Calculated properties

| Crystal | Space group | Case | Method | Result |
|---|---|---|---|---|
| zinc-blende gallium(III) arsenide | F-43m | Ni$_{\mathrm{Ga}}$ | r²SCAN with HSE06 band edges | no. of unpaired e⁻ (charge -1) 2; no. of unpaired e⁻ (charge -2) 1 |
| Bi2OS2 | P4/nmm | Sn on Bi's site, site 2c at 0.25 0.25 0.63 | r²SCAN+rVV10 with HSE06 band edges | no. of unpaired e⁻ (charge +1) 0.00; no. of unpaired e⁻ (charge 0) 1; no. of unpaired e⁻ (charge -1) 0.00 |